Within r2SCAN ΔSCF, an In atom (neighbours O at 2.07, 2.07, 2.10, 2.12 and 2.48 Å; nearest metal In at 2.98 Å; 2.34 Å from the defect) at interstitial H (charge +1; as a hydroxyl; nearest metals In at 2.3 Å, Ga at 2.4 Å, In at 2.5 Å, Ga at 2.6 Å and Ga at 2.9 Å) in amorphous InGaZnO4 (remark: not checked against measurements; a learned potential made the glass; without the cell's charged background, about 0.2 eV higher per unit of positive charge) is found to have an In 3d core-level binding energy shift relative to the In average in the defect-free film of 0.27 eV.